Simulation summary

Crystal & Space group & Theory & Result \\
\hline
monoclinic NiAs2O & C2/m, #12 & r2SCAN & resistivity times mean free path along worst axis 75.8 ×10⁻¹⁶ Ω m²; spin polarisation of current 96 % \\
tetragonal BaScPd intermetallic & P4/nmm, #129 & r2SCAN & resistivity times mean free path along worst axis 95.2 ×10⁻¹⁶ Ω m² \\
hexagonal Sm2Co7B3 (samarium cobalt boride) & P6/mmm, #191 & r2SCAN & resistivity times mean free path along worst axis 28.5 ×10⁻¹⁶ Ω m²; spin polarisation of current 15 % \\
monoclinic Ba4PdN (barium palladium nitride) & C2/m, #12 & r²SCAN+rVV10 & resistivity times mean free path along worst axis 325 ×10⁻¹⁶ Ω m² \\